Calculated properties

At the optB88-vdW level, a (112̄0)-oriented surface of ordered In₀.₂₅Al₀.₇₅As₀.₅Sb₀.₅ (space group No. 156) (6.4 Å thin film) (remark: doubtful: it includes the strain energy of another functional's geometry) shows a surface energy of 0.55 J/m².
At the DFT (PBEsol) level, a (110)-oriented surface of Fe2 Ga1 Ti3 (space group No. 123) (8.2 Å thin film) shows a calculated band gap of 0.00 eV.
At the DFT (PBEsol) level, the (100) surface of NaAuO2 (space group Cmcm) (3.6 Å film) shows a surface energy of 0.19 J/m².
According to HSE06 hybrid DFT, Mn9SiGe2 (space group P-3m1) (remark: doubtful: the cell isn't fully relaxed) has a density of states within about 0.4 eV of the Fermi level of 0.540 states/eV per atom, a spin polarisation near the Fermi level of -53.71 %, a largest spin moment on one atom of 4.324 μB and an energy of mixing from Mn3Ge and Mn3Si in the Pm-3m structure of 3.815 meV/atom.